First-principles data

1. intermetallic LaIrIn5 in P4/mmm, non-spin-polarized: r2SCAN volume 24.2 Å3/atom
2. ordered Hg0.75Cd0.25Te in P-43m: r2SCAN magnetic moment 0.00 μ_B/atom
3. intermetallic Sc2RuIn in Fm-3m: PBE heat of formation -0.44 eV/atom
4. tungsten technetium cobalt silicide (W2TcCo2Si) in Cmcm: r2SCAN ρ_calc 13.27 g cm⁻³, energy relative to competing phases 91 meV atom⁻¹, atomization energy per atom 6.16 eV/atom, total density of states (TDOS) at EF 0.89 per eV per atom
5. strontium cobalt oxide (Sr2CoO4) in Ama2, element: Co: PBEsol+U+V mean linear-response U 6.80 eV, average metal–ligand intersite Hubbard V from linear response 1.82 eV, d-state share of the valence band edge calculated with PBEsol+U+V 10 %
6. potassium vanadium selenide (KVSe2) in Immm: r2SCAN+rVV10 magnetic moment 0.00 μ_B/atom
7. zinc nickel oxide (ZnNi5O8) in P1: r2SCAN+U maximum local magnetic moment 1.69 μ_B, net magnetization 0.17 T, magnitude of the spin polarization at the Fermi level 100 %, energy change from FM to the most stable non-FM ordering -17 meV per magnetic atom
8. tantalum carbosulfide in P3m1: r2SCAN+rVV10 heat of formation -1.10 eV/atom
9. LiMgAuSn in F-43m: r2SCAN ρ_calc 7.75 g cm⁻³, atomization energy per atom 2.86 eV/atom, total density of states (TDOS) at EF 0.30 per eV per atom
10. potassium cobalt palladium chloride (K2CoPdCl6) in P2_1/c: r2SCAN+U+rVV10 magnetic moment 0.00 μ_B/atom
11. KSrBi in P4/nmm: r2SCAN+rVV10 modulus of rigidity 6.7 GPa, Young's modulus of elasticity 17.5 GPa
12. Pm2Ac3AsS3 in P3m1: r2SCAN+rVV10 ρ_calc 7.18 g cm⁻³, energy relative to competing phases 38 meV atom⁻¹, total density of states (TDOS) at EF 0.44 per eV per atom
13. gadolinium manganese chloride (Gd2Mn2Cl) in P6_3/mmc: r2SCAN+rVV10 modulus of rigidity 29.7 GPa, Young's modulus of elasticity 74 GPa
14. nickel phosphide (Ni11P2) in C2/m: PBE maximum local magnetic moment 0.33 μ_B, net magnetization 0.05 T, magnitude of the spin polarization at the Fermi level 11 %, energy change from FM to the most stable non-FM ordering 0.0 meV per magnetic atom
15. ScHfBr4F2 in Cmmm: HSE06 theoretical band gap 0.83 eV
16. gadolinium rhodium sulfide (GdRh2S) in P4mm: r2SCAN bulk elastic modulus 127 GPa